First-principles data

- As2SO in P-1, No. 2: rVV10 (remark: doubtful: the cell and its end members may not have kept one structure) energy relative to the composition-weighted average of AsS and AsO in their C2/m forms 31.66 meV/atom